DFT results

DFT-HSE06 predicts that Fe-doped 2H-WS₂ monolayer (free-standing) with Fe replacing W and a neighbouring adsorbed H atom has a most stable charge state for EF at midgap of 0.00 e, a most positive stable charge state of 1 e and a stable charge state, min. of -1 e.
dielectric-dependent range-separated hybrid r2SCAN gives 2% biaxially tensile-strained free-standing ML 2H-MoS₂ containing one Re_Mo defect a most stable charge state for EF at midgap of 1 e, a most positive stable charge state of 1 e and a stable charge state, min. of 0.00 e.
dielectric-dependent range-separated hybrid r2SCAN gives Mn_W in free-standing monolayer 2H-WSe₂ a most stable charge state for EF at midgap of 0.00 e, a most positive stable charge state of 1 e and a stable charge state, min. of -1 e.